DFT results

Compound & Symmetry & Method & Remark & net magnetization [μB/atom] \\
\hline
KSnBr3 & Pnma & DFT-HSE06 & - & 0.00 \\
Sr2Ni2GeP & Cmc21 & DFT-r2SCAN & the magnetic order is undecided & 0.00 \\
Ta2SiC3 & R3m & DFT-r2SCAN & - & 0.00 \\
tetragonal ZrNi3P3 & I4/mmm & DFT-r2SCAN & - & 0.00 \\
hexagonal TiCuSn & P63mc & DFT-r2SCAN & the magnetic order is undecided & 0.00 \\
triclinic Bi2Sb3As3O12 & P-1 & DFT-r2SCAN & - & 0.00 \\
tetragonal Ni5Rh2Ga & P4/mmm & DFT-r2SCAN & - & 0.60 \\
triclinic NH4Mo3S6·NH3 & P-1 & r2SCAN+rVV10 & - & 0.00 \\